DFT results

| crystal | space group | system | method | remark | result |
|---|---|---|---|---|---|
| Cu₂O | Pn-3m, no. 224 | iron atom occupying a copper lattice site, best-case growth conditions for incorporation, μ_Fe = -1.89 eV and μ_Cu = 0 eV with the elemental standard states as zero | r²SCAN with HSE06 band edges | not checked against measurements | formation energy E_f of the defect with charge +1 for a Fermi level at the top of the valence band 1.06 eV; formation energy E_f of the defect with charge 0 for a Fermi level at the top of the valence band 2.13 eV; midgap formation energy 2.07 eV |
| ordered Hf₀.₅Zr₀.₅O₂ | P-1, no. 2 | silicon atom occupying a zirconium lattice site, ordered alloy, chemical potentials referenced to the elemental phases | HSE | a hybrid suits this metal reservoir poorly; not checked against measurements | formation energy E_f of the defect with charge -2 for a Fermi level at the top of the valence band 14.32 eV |
| sinoite (Si₂ON₂) | - | strontium atom occupying a silicon lattice site, best-case growth conditions for incorporation, μ_Sr = -3.13 eV and μ_Si = -1.6 eV with the elemental standard states as zero | r²SCAN with HSE06 band edges | not converged with the cell's size; an unsure finite-size correction; not checked against measurements | formation energy E_f of the defect with charge +4 for a Fermi level at the top of the valence band 7.28 eV |
| B-Ta₂O₅ | - | sulfur atom occupying an oxygen lattice site, Wyckoff site 4e with 2 Ta neighbors at an average distance of 1.91 Å, under the growth conditions most favorable to the defect, Δμ_S = -0.18 eV and Δμ_O = -3.04 eV relative to the elemental phases | r²SCAN with HSE06 band edges | the defect may not keep this charge in a larger cell; not checked against measurements | formation energy E_f of the defect with charge -1 for a Fermi level at the top of the valence band 6.05 eV; formation energy E_f of the defect with charge -2 for a Fermi level at the top of the valence band 10.94 eV |
| alpha-AlF₃ | R-3c, no. 167 | cobalt interstitial, under the most favourable growth conditions for the dopant, Δμ_Co = 0 eV relative to the elemental phase | r²SCAN with HSE06 band edges | a lower state may be missing; the defect may not keep this charge in a larger cell; an unsure finite-size correction; not checked against measurements | formation energy E_f of the defect with charge +4 for a Fermi level at the top of the valence band -7.17 eV |
| 2H-WSe₂ | - | antimony atom occupying a tungsten lattice site, best-case growth conditions for incorporation, μ_Sb = -0.71 eV and μ_W = -1.82 eV with the elemental standard states as zero | r²SCAN+rVV10 with HSE06 band edges | the defect may not keep this charge in a larger cell; not checked against measurements | formation energy E_f of the defect with charge -3 for a Fermi level at the top of the valence band 7.18 eV |
| zinc blende GaP | F-43m, no. 216 | boron atom occupying a gallium lattice site, best-case growth conditions for incorporation, μ_B = -0.26 eV and μ_Ga = -0.35 eV with the elemental standard states as zero | r²SCAN with HSE06 band edges | not converged with the cell's size; not checked against measurements | formation energy E_f of the defect with charge -1 for a Fermi level at the top of the valence band 3.66 eV |
| α-GeTe | R3m | Bi on Te's site, in the growth that favours it most, with chemical potentials relative to the elements of -0.68 eV for Bi and -0.08 eV for Te | r²SCAN+rVV10 with HSE06 band edges | not checked against measurements | formation energy E_f of the defect with charge -1 for a Fermi level at the top of the valence band 1.61 eV; midgap formation energy 1.25 eV |
| ceria (CeO₂) | - | carbon interstitial, under the most favourable growth conditions for the dopant, Δμ_C = 0 eV relative to the elemental phase | r²SCAN with HSE06 band edges | a lower state may be missing; not checked against measurements | formation energy E_f of the defect with charge +4 for a Fermi level at the top of the valence band -6.10 eV; formation energy E_f of the defect with charge +3 for a Fermi level at the top of the valence band -3.79 eV; formation energy E_f of the defect with charge +1 for a Fermi level at the top of the valence band 1.70 eV; formation energy E_f of the defect with charge 0 for a Fermi level at the top of the valence band 4.44 eV; midgap formation energy 1.15 eV |
| baddeleyite (ZrO₂) | - | ruthenium atom occupying a zirconium lattice site, best-case growth conditions for incorporation, μ_Ru = 0 eV and μ_Zr = -7.65 eV with the elemental standard states as zero | r²SCAN with HSE06 band edges | not converged with the cell's size; not checked against measurements | formation energy E_f of the defect with charge +3 for a Fermi level at the top of the valence band -1.91 eV |
| cubic GaAs | - | carbon interstitial, under the most favourable growth conditions for the dopant, Δμ_C = 0 eV relative to the elemental phase | r²SCAN with HSE06 band edges | a lower state may be missing; not checked against measurements | formation energy E_f of the defect with charge +2 for a Fermi level at the top of the valence band 4.79 eV; formation energy E_f of the defect with charge +1 for a Fermi level at the top of the valence band 4.44 eV; formation energy E_f of the defect with charge 0 for a Fermi level at the top of the valence band 4.88 eV; formation energy E_f of the defect with charge -1 for a Fermi level at the top of the valence band 5.90 eV; formation energy E_f of the defect with charge -2 for a Fermi level at the top of the valence band 7.69 eV; midgap formation energy 4.88 eV |
| C | Fd-3m, no. 227 | gallium on a lattice site, best-case growth conditions for incorporation, μ_Ga = 0 eV and μ_C = 0.12 eV with the elemental standard states as zero | r²SCAN with HSE06 band edges | not converged with the cell's size; not checked against measurements | formation energy E_f of the defect with charge 0 for a Fermi level at the top of the valence band 8.74 eV; formation energy E_f of the defect with charge -1 for a Fermi level at the top of the valence band 10.05 eV; midgap formation energy 7.40 eV |
| α-quartz SiO2 | P3221 | N on O's site, in the growth that favours it most, with chemical potentials relative to the elements of -1.03 eV for N and -3.69 eV for O | r²SCAN with HSE06 band edges | not checked against measurements | formation energy E_f of the defect with charge +1 for a Fermi level at the top of the valence band 1.21 eV; formation energy E_f of the defect with charge 0 for a Fermi level at the top of the valence band 2.61 eV; formation energy E_f of the defect with charge -1 for a Fermi level at the top of the valence band 6.42 eV; midgap formation energy 2.52 eV |
| B3 AlSb | - | carbon interstitial, under the most favourable growth conditions for the dopant, Δμ_C = 0 eV relative to the elemental phase | r²SCAN+rVV10 with HSE06 band edges | a lower state may be missing; not checked against measurements | formation energy E_f of the defect with charge +2 for a Fermi level at the top of the valence band 4.07 eV; formation energy E_f of the defect with charge +1 for a Fermi level at the top of the valence band 3.78 eV; formation energy E_f of the defect with charge 0 for a Fermi level at the top of the valence band 4.08 eV; formation energy E_f of the defect with charge -1 for a Fermi level at the top of the valence band 5.15 eV; formation energy E_f of the defect with charge -2 for a Fermi level at the top of the valence band 6.37 eV; midgap formation energy 4.08 eV |
| Dy2O3 | Ia-3 | S on O's site, in the growth that favours it most, with chemical potentials relative to the elements of -0.59 eV for S and -2.25 eV for O | r²SCAN with HSE06 band edges | an unsure finite-size correction; the guest's 4f shell is frozen; not checked against measurements | formation energy E_f of the defect with charge +6 for a Fermi level at the top of the valence band -4.62 eV; formation energy E_f of the defect with charge +5 for a Fermi level at the top of the valence band -2.98 eV; formation energy E_f of the defect with charge +4 for a Fermi level at the top of the valence band -2.92 eV; formation energy E_f of the defect with charge +3 for a Fermi level at the top of the valence band -1.31 eV |
| wurtzite CdSe | P63mc | Gd on Cd's site, with chemical potentials relative to the elements of 0 eV for Gd and 0 eV for Cd | r²SCAN+rVV10 with HSE06 band edges + a hydrogenic model with r²SCAN's band mass | the guest's 4f shell is frozen; not checked against measurements | formation energy E_f of the defect with charge 0 for a Fermi level at the top of the valence band -2.18 eV |
| 2H-MoSe₂ | P6₃/mmc, no. 194 | nickel interstitial, under the most favourable growth conditions for the dopant, Δμ_Ni = 0 eV relative to the elemental phase | r²SCAN+rVV10 with HSE06 band edges | a lower state may be missing; not checked against measurements | formation energy E_f of the defect with charge +1 for a Fermi level at the top of the valence band 0.66 eV; formation energy E_f of the defect with charge 0 for a Fermi level at the top of the valence band 0.87 eV; midgap formation energy 0.87 eV |
| 2H-WS₂ | - | potassium atom occupying a tungsten lattice site, Δμ_i = 0 for all elements, relative to the elemental phases | HSE | not converged with the cell's size; a lower state may be missing; a hybrid suits this metal reservoir poorly; not checked against measurements | formation energy E_f of the defect with charge -2 for a Fermi level at the top of the valence band 8.93 eV |
| ScAl7N8 | Cm | interstitial Ta, an ordered alloy, with the pure elements as reservoirs | HSE | a lower state may be missing; an unsure finite-size correction; a hybrid suits this metal reservoir poorly; not checked against measurements | formation energy E_f of the defect with charge +5 for a Fermi level at the top of the valence band -4.16 eV |
| C-type Sc₂O₃ | - | arsenic atom occupying an oxygen lattice site, Δμ_i = 0 for all elements, relative to the elemental phases | HSE | an unsure finite-size correction; not checked against measurements | formation energy E_f of the defect with charge +5 for a Fermi level at the top of the valence band -4.10 eV |
| trigonal LiNbO₃ | - | silicon atom occupying a lithium lattice site, best-case growth conditions for incorporation, μ_Si = -1.95 eV and μ_Li = -2.02 eV with the elemental standard states as zero | r²SCAN with HSE06 band edges + a polaron self-interaction correction | not checked against measurements | formation energy E_f of the defect with charge +2 for a Fermi level at the top of the valence band -6.12 eV |
| zinc blende AlAs | - | nickel atom occupying an aluminum lattice site, best-case growth conditions for incorporation, μ_Ni = -0.36 eV and μ_Al = -1.02 eV with the elemental standard states as zero | r²SCAN with HSE06 band edges | not checked against measurements | formation energy E_f of the defect with charge +1 for a Fermi level at the top of the valence band 1.70 eV; formation energy E_f of the defect with charge 0 for a Fermi level at the top of the valence band 1.69 eV; formation energy E_f of the defect with charge -1 for a Fermi level at the top of the valence band 2.56 eV; formation energy E_f of the defect with charge -2 for a Fermi level at the top of the valence band 4.59 eV; midgap formation energy 1.51 eV |
| orthorhombic Ta₃N₅ | - | titanium atom occupying a tantalum lattice site, at the 4c site, 6-fold coordinated by nitrogen (mean distance 2.08 Å), titanium and tantalum chemical potentials of -3.09 and -1.68 eV with the elements taken as zero | r²SCAN with HSE06 band edges | the defect may not keep this charge in a larger cell; not checked against measurements | formation energy E_f of the defect with charge -2 for a Fermi level at the top of the valence band 5.60 eV |
| zinc blende Ge₀.₅Si₀.₅ | F-43m, no. 216 | iron atom occupying a germanium lattice site, best-case growth conditions for incorporation, μ_Fe = -0.84 eV and μ_Ge = 0 eV with the elemental standard states as zero | r²SCAN with HSE06 band edges | the defect may not keep this charge in a larger cell; not checked against measurements | formation energy E_f of the defect with charge -3 for a Fermi level at the top of the valence band 6.39 eV |